{"compound": "rhombohedral In1 Mg2 N1", "space_group": "R-3m", "method": "HSE06", "remark": "doubtful", "average DOS within approximately ±0.4 eV of the Fermi level [states/eV per atom]": 0.182}
{"compound": "Mg1 Pd1 Y1", "system": "(001)-oriented slab, thickness: approx. 13 Å, indexing: ordered cell", "method": "SOGGA", "work function φ [eV]": 3.10}
{"compound": "tetragonal ordered Cs0.75Rb0.25Br", "space_group": "I4/mmm", "system": "neutral Rb_i center, relative to the pure elements, supercell of 32 atoms", "method": "SevenNet-0+D3(BJ) (machine-learned potential)", "E_f [eV]": -0.58}
{"compound": "rhombohedral Ni3C (nickel carbide)", "space_group": "R-3c", "system": "F_C center, 1 of 8 replaced", "method": "r2SCAN+rVV10", "remark": "doubtful: the average over energy may be far from the value at the Fermi level itself, and can even change the other way", "average DOS within approximately ±0.4 eV of the Fermi level [states/eV per atom]": 0.649}
{"compound": "Ti3AuH3", "space_group": "Pm-3n", "system": "W substituting for Ti, 1 in 12", "method": "HSE06", "average DOS within approximately ±0.4 eV of the Fermi level [states/eV per atom]": 0.291}
{"compound": "tetragonal Co1 Ir4", "space_group": "I4/m", "system": "(110) surface plane, 8.4-Å-thick slab", "method": "HSE12s", "average DOS within approximately ±0.2 eV of the Fermi level [states/eV per atom]": 0.595, "electron spin polarization in an energy window around E_F [%]": -5.86, "largest on-site spin moment [μ_B]": 2.526}
{"compound": "Ba2CaTaO6", "space_group": "C2/m", "method": "r2SCAN", "unit-cell parameter a [Å]": 10.42, "b [Å]": 6.004, "length of lattice vector c [Å]": 6.052, "calculated density [g/cm^3]": 6.365, "avg. NN distance r_NN [Å]": 2.170, "conventional unit cell angle β [deg]": 125.4}
{"compound": "tetragonal Al2 Ga1 P2 Sb1", "space_group": "I-4m2", "method": "PET-OMat-S (machine-learned potential)", "cell volume per atom [Å^3/atom]": 23.7}
{"compound": "tetragonal Bi2 Br1 Eu1 O4", "space_group": "P4/mmm", "system": "Ca_Eu center, 1 of 4 replaced", "method": "PBEsol", "unit-cell parameter a [Å]": 3.882, "length of lattice vector c [Å]": 9.148, "mean dopant–neighbour distance over the 8 closest atoms [Å]": 2.431, "relative change in volume per atom [%]": -0.535}
{"compound": "rhombohedral In1 O3 Sb1", "space_group": "R-3", "system": "two-dimensional structure, number of layers: 1", "method": "MS0", "theoretical min. direct gap [eV]": 3.845}
{"compound": "tetragonal Al1 Hf1 Ir2 Sr1", "space_group": "I-4m2", "system": "(100) surface plane, 4.2-Å-thick slab", "method": "r2SCAN", "avg. NN distance r_NN [Å]": 2.571, "film thickness (nucleus to nucleus) [Å]": 2.723, "minimum distance between any two atoms [Å]": 2.426}
{"compound": "tetragonal Fe2 Mg1 Sc3", "space_group": "P4/mmm", "system": "(110) surface plane, 8.8-Å-thick slab", "method": "PBEsol", "total magnetic moment per atom [μB/atom]": 0.33}
{"compound": "Cu2Bi5O12", "space_group": "C2/m", "system": "neutral O vacancy (next to 2 Bi and 2 Cu), 38-atom cell", "method": "r2SCAN", "average DOS within approximately ±0.4 eV of the Fermi level [states/eV per atom]": 0.254, "electron spin polarization in an energy window around E_F [%]": -13.14, "total spin magnetic moment of the cell [μ_B]": 4.01, "largest on-site spin moment [μ_B]": 0.987}
{"compound": "zircon-type ScVO4", "space_group": "I41/amd", "system": "Fe substituting for V, 12.5% Fe", "method": "PBEsol", "total spin magnetic moment of the cell [μ_B]": 3, "largest on-site spin moment [μ_B]": 1.984}
{"compound": "orthorhombic Cd2 Mg1 S3", "space_group": "Immm", "system": "P_S center (site 2 of 2), 1 of 15 replaced", "method": "r2SCAN-L", "theoretical widest DOS gap near the Fermi level E_F [eV]": 0.684, "theoretical energy separation between the highest filled and lowest empty states [eV]": 0.000}
{"compound": "BaCu3O4", "space_group": "Cmmm", "system": "W substituting for Cu (site 1 of 2), 1 in 12", "method": "AM05", "remark": "doubtful: the moment doesn't fit the electron count, so bands are partly filled on this k-mesh", "total spin magnetic moment of the cell [μ_B]": 1.827, "largest on-site spin moment [μ_B]": 0.221}
{"compound": "tetragonal Ag1 Pd2 Sn1", "space_group": "P4/mmm", "system": "Au_Pd center (next to 8 Pd and 4 Sn), 1 of 16 replaced", "method": "r2SCAN", "average DOS within approximately ±0.4 eV of the Fermi level [states/eV per atom]": 0.476}
{"compound": "monoclinic C1 Mo5 N5 Nb1", "space_group": "Pm", "method": "PET-MAD-S 1.6 (machine-learned potential)", "θ_D^el [K]": 573.3}
{"compound": "BaCa6", "space_group": "R-3", "method": "PET-MAD-S 1.6 (machine-learned potential)", "cell volume per atom [Å^3/atom]": 45.4}
{"compound": "trigonal La1 Pd2 Sb2 Zr1", "space_group": "P-3m1", "method": "r2SCAN+SOC", "average DOS within approximately ±0.2 eV of the Fermi level [states/eV per atom]": 0.513}
{"compound": "Zr3Pt3ZnAl2", "space_group": "Amm2", "system": "(010) surface, 12.2 Å film", "method": "HSEsol+SOC", "work function φ [eV]": 4.04}
{"compound": "cubic Cd1 F6 Rb2 Zn1", "space_group": "Fm-3m", "method": "r2SCAN", "onset energy of strong light absorption (abs. coeff. 10/μm) [eV]": 6.225, "R(589 nm) [%]": 4.356, "589 nm refractive index": 1.528, "optical extinction coefficient at a wavelength of 589 nm": 0.000, "193 nm refractive index": 1.839, "optical extinction coefficient at a wavelength of 193 nm": 0.212}
{"compound": "tetragonal Mg5 Pt1 Rh4", "space_group": "P4/mmm", "system": "Pd_Pt center, 1 of 4 replaced", "method": "r2SCAN", "unit-cell parameter a [Å]": 3.098, "length of lattice vector c [Å]": 15.50, "mean dopant–neighbour distance over the 8 closest atoms [Å]": 2.727, "relative change in volume per atom [%]": 0.102}
{"compound": "monoclinic Ba3 Si4 Zn4", "space_group": "C2/m", "system": "Cd_Zn center (4-fold site), 1 of 12 replaced", "method": "r2SCAN", "average DOS within approximately ±0.4 eV of the Fermi level [states/eV per atom]": 0.292}